| formula | space group | functional | energy of mixing from HfNbSe2Te2 and HfNbS2Te2 in the Cm structure [meV/atom] |
|---|---|---|---|
| triclinic Hf2Nb2SSe3Te4 | No. 1 | rVV10 | 4.161 |